BeCu$_{2}$MnAs (P4/nmm); r²SCAN+rVV10; density 7.07 g/cm3; formation energy with respect to competing phases 71 meV/atom; cohesion energy 3.89 eV per atom; Fermi-level density of states 0.22 per eV per atom
Al$_{3}$LiP$_{2}$S$_{2}$ (F$\bar{4}$3m); r²SCAN; density 2.23 g/cm3; formation energy with respect to competing phases 178 meV/atom; cohesion energy 4.06 eV per atom
Na$_{2}$CsBr$_{3}$ (Immm); r²SCAN+rVV10; density 3.47 g/cm3; formation energy with respect to competing phases 35 meV/atom; cohesion energy 3.10 eV per atom
Li3Ca4Al2H9 (I4mm); r²SCAN; density 1.82 g/cm3; formation energy with respect to competing phases 141 meV/atom; cohesion energy 2.70 eV per atom; Fermi-level density of states 0.11 per eV per atom
thiospinel Ti$_{2}$CuS$_{4}$; r²SCAN; density 3.84 g/cm3; formation energy with respect to competing phases -25 meV/atom; cohesion energy 4.94 eV per atom; Fermi-level density of states 0.46 per eV per atom
Al$_{3}$CoLa (I4mm); r²SCAN; density 4.76 g/cm3; formation energy with respect to competing phases 154 meV/atom; cohesion energy 4.27 eV per atom; Fermi-level density of states 0.40 per eV per atom
W3ReSiN3 (P-3m1); r²SCAN; density 13.95 g/cm3; formation energy with respect to competing phases 120 meV/atom; cohesion energy 6.79 eV per atom; Fermi-level density of states 0.22 per eV per atom
Fe$_{3}$MnN$_{4}$ (P$\bar{4}$3m); r²SCAN; density 5.32 g/cm3; formation energy with respect to competing phases 43 meV/atom; cohesion energy 4.76 eV per atom; Fermi-level density of states 0.32 per eV per atom
Cu$_{6}$Na$_{2}$S$_{5}$ (I$\bar{4}$m2); r²SCAN; density 4.61 g/cm3; formation energy with respect to competing phases 63 meV/atom; cohesion energy 3.59 eV per atom; Fermi-level density of states 0.51 per eV per atom
CuBi$_{2}$O$_{4}$ (I4cm); r²SCAN; density 8.35 g/cm3; formation energy with respect to competing phases 88 meV/atom; cohesion energy 3.91 eV per atom; vs measured: CuBi2O4 (kusachiite, P4/ncc): density 8.64 g/cm³ (X-ray density)
BiTlSeI$_{2}$ (P2$_{1}$/m); r²SCAN+rVV10; density 6.60 g/cm3; formation energy with respect to competing phases 33 meV/atom; cohesion energy 2.63 eV per atom
ZrThCl$_{8}$ (I$\bar{4}$m2); r²SCAN+rVV10; density 4.06 g/cm3; formation energy with respect to competing phases 59 meV/atom; cohesion energy 4.61 eV per atom